Calculated properties

Compound, Space group, System, Method, "r_min(Sr–As), charge state q = 0 [angstrom]", "Distance of the Sr atom from the lattice site, charge 0 [angstrom]", "r_min(Sr–As), charge state q = -1 [angstrom]", "Distance of the Sr atom from the lattice site, charge -1 [angstrom]"
ordered AlSb₀.₁₂₅As₀.₈₇₅, F-43m, "Sr_Al center, ordered alloy, 16e site, 4 As neighbours at a mean 2.48 Å", HSE, 2.86, 0.50, 2.87, 0.06